Simulation summary

We ran r2SCAN on orthorhombic strontium hafnium oxide (space group Pnma, orthorhombic) and found that its κph,a (600 K, r2SCAN BTE) is 2.47 W m⁻¹ K⁻¹, its r2SCAN lattice thermal conductivity κL in the b direction at 600 K from the phonon Boltzmann equation is 2.50 W m⁻¹ K⁻¹, its lattice contribution to the c-axis thermal conductivity at 600 K from Boltzmann transport theory at the r2SCAN level is 2.45 W m⁻¹ K⁻¹, its phonon mean-free-path at a normalised accumulated thermal conductivity of 0.5 at 600 K (Peierls–Boltzmann equation, r²SCAN) is 5.9 nm, its isotropic average of the lattice thermal conductivity tensor at 600 K without isotopic disorder (phonon Boltzmann equation, r2SCAN meta-GGA) is 2.48 W m⁻¹ K⁻¹ and its proportion of heat-carrying phonon scattering due to four-phonon interactions in an r2SCAN BTE calculation at 600 K is 18.0 %.

We ran r2SCAN on Y4Al4O11 (space group P1) and found that its κph,a (600 K, r2SCAN BTE) is 4.75 W m⁻¹ K⁻¹, its r2SCAN lattice thermal conductivity κL in the b direction at 600 K from the phonon Boltzmann equation is 4.01 W m⁻¹ K⁻¹, its lattice contribution to the c-axis thermal conductivity at 600 K from Boltzmann transport theory at the r2SCAN level is 5.24 W m⁻¹ K⁻¹, its phonon mean-free-path at a normalised accumulated thermal conductivity of 0.5 at 600 K (Peierls–Boltzmann equation, r²SCAN) is 38.2 nm, its isotropic average of the lattice thermal conductivity tensor at 600 K without isotopic disorder (phonon Boltzmann equation, r2SCAN meta-GGA) is 4.67 W m⁻¹ K⁻¹ and its proportion of heat-carrying phonon scattering due to four-phonon interactions in an r2SCAN BTE calculation at 600 K is 6.0 %.

We ran r2SCAN on ZrGe2O6 (space group P-31m, trigonal) and found that its κph,a (600 K, r2SCAN BTE) is 8.44 W m⁻¹ K⁻¹, its r2SCAN lattice thermal conductivity κL in the b direction at 600 K from the phonon Boltzmann equation is 8.44 W m⁻¹ K⁻¹, its lattice contribution to the c-axis thermal conductivity at 600 K from Boltzmann transport theory at the r2SCAN level is 7.49 W m⁻¹ K⁻¹, its phonon mean-free-path at a normalised accumulated thermal conductivity of 0.5 at 600 K (Peierls–Boltzmann equation, r²SCAN) is 18.9 nm, its isotropic average of the lattice thermal conductivity tensor at 600 K without isotopic disorder (phonon Boltzmann equation, r2SCAN meta-GGA) is 8.20 W m⁻¹ K⁻¹ and its proportion of heat-carrying phonon scattering due to four-phonon interactions in an r2SCAN BTE calculation at 600 K is 4.9 %.

When CaHfO3 (space group R3c) is calculated with r2SCAN, the κph,a (600 K, r2SCAN BTE) is 4.16 W m⁻¹ K⁻¹, the r2SCAN lattice thermal conductivity κL in the b direction at 600 K from the phonon Boltzmann equation is 4.16 W m⁻¹ K⁻¹, the lattice contribution to the c-axis thermal conductivity at 600 K from Boltzmann transport theory at the r2SCAN level is 4.11 W m⁻¹ K⁻¹, the phonon mean-free-path at a normalised accumulated thermal conductivity of 0.5 at 600 K (Peierls–Boltzmann equation, r²SCAN) is 26.5 nm, the isotropic average of the lattice thermal conductivity tensor at 600 K without isotopic disorder (phonon Boltzmann equation, r2SCAN meta-GGA) is 4.15 W m⁻¹ K⁻¹ and the proportion of heat-carrying phonon scattering due to four-phonon interactions in an r2SCAN BTE calculation at 600 K is 7.9 %.

When SrSm2O4 (strontium samarium oxide) (space group Fd-3m, cubic) is calculated with r2SCAN, the κph,a (600 K, r2SCAN BTE) is 5.58 W m⁻¹ K⁻¹, the r2SCAN lattice thermal conductivity κL in the b direction at 600 K from the phonon Boltzmann equation is 5.58 W m⁻¹ K⁻¹, the lattice contribution to the c-axis thermal conductivity at 600 K from Boltzmann transport theory at the r2SCAN level is 5.58 W m⁻¹ K⁻¹, the phonon mean-free-path at a normalised accumulated thermal conductivity of 0.5 at 600 K (Peierls–Boltzmann equation, r²SCAN) is 60.0 nm, the isotropic average of the lattice thermal conductivity tensor at 600 K without isotopic disorder (phonon Boltzmann equation, r2SCAN meta-GGA) is 5.63 W m⁻¹ K⁻¹ and the proportion of heat-carrying phonon scattering due to four-phonon interactions in an r2SCAN BTE calculation at 600 K is 8.2 %.

When MgAl10O16 (space group R3m) is calculated with r2SCAN, the κph,a (600 K, r2SCAN BTE) is 11.80 W m⁻¹ K⁻¹, the r2SCAN lattice thermal conductivity κL in the b direction at 600 K from the phonon Boltzmann equation is 11.80 W m⁻¹ K⁻¹, the lattice contribution to the c-axis thermal conductivity at 600 K from Boltzmann transport theory at the r2SCAN level is 10.66 W m⁻¹ K⁻¹, the phonon mean-free-path at a normalised accumulated thermal conductivity of 0.5 at 600 K (Peierls–Boltzmann equation, r²SCAN) is 38.2 nm, the isotropic average of the lattice thermal conductivity tensor at 600 K without isotopic disorder (phonon Boltzmann equation, r2SCAN meta-GGA) is 11.43 W m⁻¹ K⁻¹ and the proportion of heat-carrying phonon scattering due to four-phonon interactions in an r2SCAN BTE calculation at 600 K is 4.0 %.

We ran r2SCAN on Ba4SiP4 (space group P-43n, cubic) and found that its κph,a (600 K, r2SCAN BTE) is 1.19 W m⁻¹ K⁻¹, its r2SCAN lattice thermal conductivity κL in the b direction at 600 K from the phonon Boltzmann equation is 1.19 W m⁻¹ K⁻¹, its lattice contribution to the c-axis thermal conductivity at 600 K from Boltzmann transport theory at the r2SCAN level is 1.19 W m⁻¹ K⁻¹, its phonon mean-free-path at a normalised accumulated thermal conductivity of 0.5 at 600 K (Peierls–Boltzmann equation, r²SCAN) is 46.5 nm, its isotropic average of the lattice thermal conductivity tensor at 600 K without isotopic disorder (phonon Boltzmann equation, r2SCAN meta-GGA) is 1.19 W m⁻¹ K⁻¹ and its proportion of heat-carrying phonon scattering due to four-phonon interactions in an r2SCAN BTE calculation at 600 K is 9.0 %.

When Al2MoO6 (space group P42/mnm, tetragonal) is calculated with r2SCAN, the κph,a (600 K, r2SCAN BTE) is 5.80 W m⁻¹ K⁻¹, the r2SCAN lattice thermal conductivity κL in the b direction at 600 K from the phonon Boltzmann equation is 5.80 W m⁻¹ K⁻¹, the lattice contribution to the c-axis thermal conductivity at 600 K from Boltzmann transport theory at the r2SCAN level is 5.04 W m⁻¹ K⁻¹, the phonon mean-free-path at a normalised accumulated thermal conductivity of 0.5 at 600 K (Peierls–Boltzmann equation, r²SCAN) is 11.1 nm, the isotropic average of the lattice thermal conductivity tensor at 600 K without isotopic disorder (phonon Boltzmann equation, r2SCAN meta-GGA) is 5.59 W m⁻¹ K⁻¹ and the proportion of heat-carrying phonon scattering due to four-phonon interactions in an r2SCAN BTE calculation at 600 K is 8.9 %.

We ran r2SCAN on CaY2O4 (space group Fd-3m) and found that its κph,a (600 K, r2SCAN BTE) is 7.68 W m⁻¹ K⁻¹, its r2SCAN lattice thermal conductivity κL in the b direction at 600 K from the phonon Boltzmann equation is 7.68 W m⁻¹ K⁻¹, its lattice contribution to the c-axis thermal conductivity at 600 K from Boltzmann transport theory at the r2SCAN level is 7.68 W m⁻¹ K⁻¹, its phonon mean-free-path at a normalised accumulated thermal conductivity of 0.5 at 600 K (Peierls–Boltzmann equation, r²SCAN) is 54.6 nm, its isotropic average of the lattice thermal conductivity tensor at 600 K without isotopic disorder (phonon Boltzmann equation, r2SCAN meta-GGA) is 7.70 W m⁻¹ K⁻¹ and its proportion of heat-carrying phonon scattering due to four-phonon interactions in an r2SCAN BTE calculation at 600 K is 7.4 %.

We ran r2SCAN on Ca3Al2O6 (C3A) (space group I4/mmm, tetragonal) and found that its κph,a (600 K, r2SCAN BTE) is 4.84 W m⁻¹ K⁻¹, its r2SCAN lattice thermal conductivity κL in the b direction at 600 K from the phonon Boltzmann equation is 4.84 W m⁻¹ K⁻¹, its lattice contribution to the c-axis thermal conductivity at 600 K from Boltzmann transport theory at the r2SCAN level is 2.67 W m⁻¹ K⁻¹, its phonon mean-free-path at a normalised accumulated thermal conductivity of 0.5 at 600 K (Peierls–Boltzmann equation, r²SCAN) is 1.9 nm, its isotropic average of the lattice thermal conductivity tensor at 600 K without isotopic disorder (phonon Boltzmann equation, r2SCAN meta-GGA) is 4.12 W m⁻¹ K⁻¹ and its proportion of heat-carrying phonon scattering due to four-phonon interactions in an r2SCAN BTE calculation at 600 K is 19.0 %.

We ran r2SCAN on SrZrP2 (space group R-3m, rhombohedral) (remark: without scattering by electrons; metallic, and in good metals electrons carry most of the heat; the lattice part leaves out scattering by electrons, so may be too high) and found that its κph,a (600 K, r2SCAN BTE) is 4.38 W m⁻¹ K⁻¹, its r2SCAN lattice thermal conductivity κL in the b direction at 600 K from the phonon Boltzmann equation is 4.38 W m⁻¹ K⁻¹, its lattice contribution to the c-axis thermal conductivity at 600 K from Boltzmann transport theory at the r2SCAN level is 4.30 W m⁻¹ K⁻¹, its isotropic average of the lattice thermal conductivity tensor at 600 K without isotopic disorder (phonon Boltzmann equation, r2SCAN meta-GGA) is 4.40 W m⁻¹ K⁻¹ and its lattice contribution to the thermal conductivity at 600 K, maximized over direction (Boltzmann equation, r2SCAN functional) is 4.38 W m⁻¹ K⁻¹.